Computed values

## TiMnFe4Si2 in P4/mmm
DFT-r2SCAN results
ΔEf: -0.33 eV/atom

## Ca2Ni3O8 in C2/m, (3 1 0) facet
r²SCAN+U results
adsorption energy of H2O at a cation site: -1.15 eV
adsorption energy of NH3 at a cation site: -1.32 eV
adsorption energy difference (H2O minus NH3) at a metal or metalloid cation site: 0.17 eV

## Ba6O25Sr4V6 in P1, (0 1 0) facet
DFT-r2SCAN results
surface energy: 0.66 J/m2

## KNa2Sc4Cu5Sn5 in P3m1
r²SCAN+rVV10 results
net magnetization: 0.00 μB per atom

## Cd3Te4Zn in P-43m
r²SCAN+rVV10 results
volumetric mass density: 5.77 g/cm³
E_hull (compound itself excluded from the hull): 8 meV atom⁻¹
crystal binding energy relative to isolated atoms: 2.47 eV/atom

## Ba5Hg3O in P4/mmm, (0 0 1) facet
DFT-r2SCAN results
Ead (intact NH3, r2SCAN): -0.52 eV

## Cs2Ir7RuTe16 in Pm
r²SCAN+rVV10 results
volumetric mass density: 9.04 g/cm³
E_hull (compound itself excluded from the hull): 26 meV atom⁻¹
crystal binding energy relative to isolated atoms: 4.34 eV/atom
density of states at the Fermi level: 0.25 per eV per atom

## Cs15Ca16RhI16Br32 in Cm
r²SCAN0 results
remark: the magnetic order is undecided
net magnetization: 0.03 μB per atom

## BaYZnFeO5 in P4mm
DFT-HSE06 results
ΔEf: -2.46 eV/atom

## C2LaN2Zr3 in R-3m
DFT-r2SCAN results
modulus of rigidity: 143 GPa
elastic modulus: 349 GPa

## Ca2SnTe3 in P-3m1
HSE06 with spin-orbit coupling results
difference between the direct and fundamental band gaps (HSE06+SOC): 0.00 eV
Eg(HSE06) − Eg(HSE06+SOC): 0.20 eV

## BeAl2SiAs4 in Pc
DFT-r2SCAN results
computed minimum vertical gap between the valence and conduction bands: 1.66 eV

## CoRuSiP in Pmn21, (011) surface, slab: large
DFT-r2SCAN results
ΔE_ads(NH3) at the r²SCAN level: -0.85 eV

## SnSr3 in Pnma
DFT-r2SCAN results
ΔEf: -0.51 eV/atom

## Sc3Mn18Sn19 in Cm, (001) surface
DFT-r2SCAN results
surface energy: 0.19 J/m2

## CsF6Nb in R-3
DFT-r2SCAN results
volumetric mass density: 3.89 g/cm³
E_hull (compound itself excluded from the hull): -39 meV atom⁻¹
crystal binding energy relative to isolated atoms: 4.98 eV/atom